formula	symmetry	functional	formation enthalpy [eV atom⁻¹]
Hf$_3$CoGa$_3$Ge$_2$	#189	r²SCAN	-0.46
K$_3$NpMo$_2$O$_{10}$	#2	r²SCAN	-2.52
Na2Ni2MnO6	C2/m	r²SCAN+U	-1.54
CaCuGe	#187	r²SCAN	-0.49
WMnRh$_2$	#123	r²SCAN	-0.18
Ba$_2$Sr$_5$Zn	#55	r²SCAN	-0.03
La$_5$Si$_4$	#92	r²SCAN	-0.77
MnAu5	P4/mmm	r²SCAN	-0.12
Y$_2$ZnTe$_4$	#62	r²SCAN+rVV10	-1.32
BaHg	Pm-3m	r²SCAN	-0.59
K$_2$Cu$_2$VTe$_4$	#21	r²SCAN+rVV10	-0.64
AgCrO$_2$F$_2$	#11	r²SCAN+U	-1.72
Ni$_{14}$GaP	#123	r²SCAN	-0.11
NaCaAs	#62	r²SCAN	-1.03
Tm3Ru	Pnma	r²SCAN	-0.41
CuTa$_2$S$_4$	#156	r²SCAN+rVV10	-1.07